First-principles data

We ran r2SCAN on interstitial H near the interface of Al2O3 on Ge(001) (0.7 Å into the amorphous Al2O3 from interface 1, the upper (001) face of Ge against Al2O3, bonded to 1 O at charge +1, bonded to 1 O at charge -1, Fermi level at the VBM of Ge, against H2 molecules) (remark: one site in one model; includes a wider rearrangement of the stack; the H stays a proton, with its electrons on the stack's own atoms; its depth differs with its charge; not checked against measurements) and found that its defect formation energy in charge state -1 is -1.06 eV.

When the gas-phase abstraction Co(acac)2 + OH → Co(CH3C(O)CHC(CH2)O)(acac) + H2O (acac: acetylacetonate) is calculated with ωB97M-V//ωB97X-D3(BJ) (remark: this method missed its lab check on activation energies), the activation enthalpy at 298 K (from separated reactants, quintet path) is -3.0 kJ/mol.

We ran r2SCAN+rVV10 on orthorhombic antipolar Hf0.5Zr0.5O2 (space group No. 61, Pbca) containing titanium on 12.5% of its cation sites (epitaxially strained to the (001) plane of the polar phase at -2% biaxial strain, in its own lowest-energy orientation, single Hf14Zr14Ti4O64 SQS) and found that its ECN of O is 3.4 and its mean bond length of oxygen atoms is 2.119 Å.

We ran HISS on an O vacancy near the interface of HfO2/SiO2 on Si(001) (0.8 Å into the amorphous SiO2 from interface 3, the second interface of SiO2 with HfO2, at a site bonded to 2 Hf + 1 Si, Fermi level at the VBM of Si, against O2 molecules) (remark: one site in one model; not converged with the cell's size; not checked against measurements) and found that its defect formation energy in charge state +2 is 5.52 eV.

We ran HSE06 on a nearest-neighbor V_{C}–Sc_{Si} pair in 4H-SiC [P63mc] (4H polytype, charge 0, spin 1/2, on the hexagonal site of C and the quasi-cubic site of Si, about Cs symmetry, nucleus: Si with 4 C at 1.88 to 1.89 Å, 6.28 Å from the atom with the most spin, mean of 2 alike) and found that its Voronoi spin population of the atom is 0.009 electrons, its s-orbital spin population in the atom's PAW sphere is 0.002 electrons, its Np↑ − Np↓ in the atom's PAW sphere is 0.003 electrons and its d-projected spin magnetization within the atom's PAW sphere is 0.001 electrons.

When monoclinic (P21/c) HfO2 with Sc on 12.5% of the cation sites and compensating vacancies on 3.12% of the O sites (clamped to the polar phase's (001) plane at -2% biaxial strain, in its own lowest orientation, one quasi-random Hf28Sc4O62 cell) is calculated with LDA (remark: not checked against measurements), the relative energy with respect to the ferroelectric Pca2_1 film is -28.1 meV per formula unit.

When an In atom (neighbours O at 2.04, 2.14, 2.17 and 2.51 Å; H at 1.73 Å; nearest metal Ga at 3.22 Å; 1.73 Å from the defect) at an O vacancy holding two H (charge 0; as two H on metals; the missing O was bonded to 2 In and 1 Ga; nearest metals Ga at 1.7 Å, In at 2.2 Å, In at 2.2 Å, In at 3.6 Å and Ga at 3.7 Å) in a-InGaO (In:Ga = 1:1) is calculated with r2SCAN ΔSCF (remark: not checked against measurements; a learned potential made the glass), the In 3d XPS binding energy shift vs. the mean over In atoms in the defect-free film is -0.01 eV.

When Fe_{Si} in beta-Si3N4 (ground-state configuration in each charge state) is calculated with HSE06 (remark: the spin is unsure; not checked against measurements), the relaxation volume of the defect with charge 0 is 7.5 Å3.